## Sr4Fe3InO12 [Im-3m]
HSE06 results
calculated band gap in one spin channel: 2.48 eV

## NiBrCl2 [P-1]
r2SCAN+U+rVV10 results
cell volume per atom: 24 A^3/atom